DFT results

Crystal & System & Method & Remark & Result \\
\hline
F adatom on clean Ni(100) & at an adsorbate coverage of 1.04 per square nanometre & RPBE & the same calculation in r2SCAN+rVV10 missed its lab check & adsorption energy E$_{ads}$ (negative = exothermic) -3.73 eV; ΔE$_{ads}$ relative to ½ F$_2$(g) -2.75 eV \\
clean Mo(110) & ordered monolayer of the carboxylic acid C7H6O2 (R-COOH → RCOO* + ½ H2, R = phenyl) & optB88-vdW on rev-vdW-DF2 geometries & this kind of calculation missed its lab check; at one density or more, a carboxylate has bent over, and binds through its carbon too & packing density with the lowest energy per molecule among 3.58, 4.09 and 4.77 3.58 molecules/nm² \\
am-InGaZnO$_4$ & O atom (bonded to 2 Ga and 1 Zn; 3.86 Å from the defect) at interstitial H (charge -1; as a hydroxyl; nearest metals Zn at 2.2 Å, Ga at 2.2 Å, Ga at 2.6 Å, Zn at 2.8 Å and In at 3.1 Å) & DFT (r2SCAN) & not checked against measurements; a learned potential made the glass; metals trap two of the electrons, and in HSE06 such forms are almost never as stable as charge +1; includes a lasting rearrangement of the glass; without the cell's charged background, about 0.2 eV higher per unit of positive charge; with the core hole its sign may differ & initial-state O 1s core-level shift (CLS) from the mean O binding energy in the defect-free film -0.05 eV; defect-induced initial-state shift in the O 1s binding energy of the same atom -0.05 eV \\
vacuum-separated ZrO$_2$ (111) slab containing 5 cation layers and constructed from the monoclinic structure (space group P21/c) & p(1×2) cell, clean slab & PBEsol on r2SCAN+rVV10 geometries & not checked against measurements & surface energy (mean of both faces) 1.28 J m⁻²; E − E(bulk monoclinic P21/c) 395.5 meV per cation; absolute vacuum-level difference between the two surfaces 0.00 eV \\